{"formula": "Li₃(CO₃)(OH)", "sg": "P1̄, #2", "xc": "HSE06+D3", "calculated band gap [eV]": 7.32}
{"formula": "BaNd₂S₄", "sg": "Pnma, #62", "xc": "r²SCAN+rVV10", "remark": "4f levels left out", "calculated band gap [eV]": 1.92}
{"formula": "CaPd₉Hg₂", "sg": "Fmmm, #69", "xc": "r²SCAN", "calculated band gap [eV]": 0.00}
{"formula": "AlGeSe", "sg": "R3̄m, #166", "xc": "r²SCAN+rVV10", "calculated band gap [eV]": 1.08}
{"formula": "NaBr (sodium bromide)", "sg": "F4̄3m, #216", "xc": "HSE", "calculated band gap [eV]": 5.44, "measured": "NaBr (Fm-3m): band gap 7.7 eV (single crystal)"}
{"formula": "Li₂Cd₂₉Sn₂Te₃₂", "sg": "P4̄m2, #115", "xc": "HSE", "calculated band gap [eV]": 1.05}
{"formula": "Cu₇GaAl₆O₁₄", "sg": "R3̄, #148", "xc": "HSE", "calculated band gap [eV]": 3.36}
{"formula": "Ca₂HfTiO₆", "sg": "P2₁/c, #14", "xc": "HSE", "calculated band gap [eV]": 3.84}